First-principles data

* bulk solid CdF2 (Fm-3m), etch reaction CdF2(s) + Hacac(g) → CdF(acac)(g) + HF(g): r2SCAN+rVV10 net reaction energy per atom removed 2.94 eV